DFT results

[PBE0-D3(BJ)//ωB97X-D3(BJ)] gas-phase dissociative ionization e⁻ + Si(NMe2)3(NEtMe) → Si(NMe2)2(NEtMe)⁺ + NMe2 + 2 e⁻ (remark: not checked against measurements): 0 K thermochemical limit for the reaction = 8.94 eV
[r²SCAN-D4//ωB97X-D3(BJ)] electron-attachment-induced fragmentation of vapor-phase BFCl2 into BCl2⁻ and neutral F (remark: not checked against measurements): 0 K thermochemical limit for the reaction = 5.83 eV
[r²SCAN-D4//ωB97X-D3(BJ)] dissociative electron ionisation of an isolated HfF(NH3) molecule into Hf(NH3)⁺, atomic fluorine and 2 outgoing electrons (remark: not checked against measurements): 0 K thermochemical limit for the reaction = 12.45 eV
[CCSD(T)//ωB97X-D3(BJ)] dissociative electron attachment to gas-phase Si(O)H2 yielding O⁻ and SiH2 (remark: not checked against measurements): 0 K thermochemical limit for the reaction = 4.85 eV
[r²SCAN-D4//ωB97X-D3(BJ)] formation of the PH3⁺ fragment ion via e⁻ + Rh(PH3) → Rh + PH3⁺ + 2e⁻ in the gas phase (remark: not checked against measurements; a ground state's spin is unsure; an atom's spin-orbit lowering may be too small): 0 K thermochemical limit for the reaction = 11.57 eV
[B2GP-PLYP-D3(BJ)//ωB97X-D3(BJ)] gas-phase electron-impact dissociative ionization RuO2(OH)2 + e⁻ → OH⁺ + RuO2(OH) + 2e⁻ (remark: not checked against measurements): 0 K thermochemical limit for the reaction = 15.87 eV
[B2GP-PLYP-D3(BJ)//ωB97X-D3(BJ)] the gas-phase dissociative electron attachment e⁻ + AlH2(OH2) → AlH(OH2) + H⁻ (remark: not checked against measurements; a structure keeps a stray imaginary mode): 0 K thermochemical limit for the reaction = 1.77 eV
[B2GP-PLYP-D3(BJ)//ωB97X-D3(BJ)] the gas-phase dissociative ionization e⁻ + C2F6 → C2F5 + F⁺ + 2 e⁻, parent molecule: hexafluoroethane (remark: this method's mean absolute error is over its lab check's limit): 0 K thermochemical limit for the reaction = 22.61 eV
[PBE0-D3(BJ)//ωB97X-D3(BJ)] gas-phase dissociative ionization e⁻ + c-C4HF7 → c-C4F7 + H⁺ + 2 e⁻, parent molecule: heptafluorocyclobutane: 0 K thermochemical limit for the reaction = 17.63 eV
[B2GP-PLYP-D3(BJ)//ωB97X-D3(BJ)] ionizing collision of an electron with a free InH molecule yielding In + H⁺ + 2e (remark: not checked against measurements): 0 K thermochemical limit for the reaction = 15.95 eV
[B2GP-PLYP-D3(BJ)//ωB97X-D3(BJ)] dissociative electron attachment to gas-phase AlCl(AsH3) yielding Cl⁻ and Al(AsH3) (remark: not checked against measurements): 0 K thermochemical limit for the reaction = 1.51 eV
[B2GP-PLYP-D3(BJ)//ωB97X-D3(BJ)] gas-phase electron-impact dissociative ionization AlCl(NCO) + e⁻ → NCO⁺ + AlCl + 2e⁻ (remark: not checked against measurements): 0 K thermochemical limit for the reaction = 15.01 eV
[B2GP-PLYP-D3(BJ)//ωB97X-D3(BJ)] gas-phase dissociative electron attachment e⁻ + SiMe2Cl → SiMeCl + CH3⁻ (remark: not checked against measurements): 0 K thermochemical limit for the reaction = 2.45 eV
[ωB97M-V//ωB97X-D3(BJ)] electron-impact ion-pair formation from gas-phase WOCl4 giving WOCl3⁺ and Cl⁻ (remark: not checked against measurements): 0 K thermochemical limit for the reaction = 7.33 eV
[r²SCAN-D4//ωB97X-D3(BJ)] gas-phase dissociative ionization e⁻ + CH2NHMe → CH2=NH⁺ + CH3 + 2 e⁻, parent molecule: methylaminomethyl radical (remark: not checked against measurements): 0 K thermochemical limit for the reaction = 10.51 eV
[ωB97M-V//ωB97X-D3(BJ)] the gas-phase dissociative ionization e⁻ + Ga(SiMe3)Cl2 → GaCl2⁺ + SiMe3 + 2 e⁻ (remark: not checked against measurements): 0 K thermochemical limit for the reaction = 11.31 eV
[B2GP-PLYP-D3(BJ)//ωB97X-D3(BJ)] electron-attachment-induced fragmentation of vapor-phase IrO2Br into IrOBr⁻ and neutral O (remark: not checked against measurements; a ground state's spin is unsure; spin-contaminated): 0 K thermochemical limit for the reaction = 2.79 eV
[PBE0-D3(BJ)//ωB97X-D3(BJ)] gas-phase dissociative ionization e⁻ + Ga(NEt2)3 → Ga(NEt2)2⁺ + NEt2 + 2 e⁻ (remark: not checked against measurements): 0 K thermochemical limit for the reaction = 8.57 eV
[ωB97M-V//ωB97X-D3(BJ)] the gas-phase dissociative electron attachment e⁻ + SiH(SiH3)2 → SiH3SiH + SiH3⁻ (remark: not checked against measurements): 0 K thermochemical limit for the reaction = 1.01 eV
[CCSD(T)//ωB97X-D3(BJ)] gas-phase dissociative ionization e⁻ + SnMe2Br2 → SnMeBr2 + CH3⁺ + 2 e⁻ (remark: not checked against measurements): 0 K thermochemical limit for the reaction = 12.70 eV
[r²SCAN-D4//ωB97X-D3(BJ)] the gas-phase dissociative electron attachment e⁻ + BH3(PMe3) → BH2(PMe3) + H⁻ (remark: not checked against measurements): 0 K thermochemical limit for the reaction = 3.07 eV
[B2GP-PLYP-D3(BJ)//ωB97X-D3(BJ)] electron-impact ion-pair formation from gas-phase BCl2(O2CH) giving BCl(O2CH)⁺ and Cl⁻ (remark: not checked against measurements): 0 K thermochemical limit for the reaction = 8.41 eV
[ωB97M-V//ωB97X-D3(BJ)] electron-attachment-induced fragmentation of vapor-phase TiFCl into TiCl⁻ and neutral F (remark: not checked against measurements): 0 K thermochemical limit for the reaction = 5.22 eV
[PBE0-D3(BJ)//ωB97X-D3(BJ)] dissociative electron ionisation of an isolated HfFCl2 molecule into HfFCl⁺, atomic chlorine and 2 outgoing electrons (remark: not checked against measurements): 0 K thermochemical limit for the reaction = 12.70 eV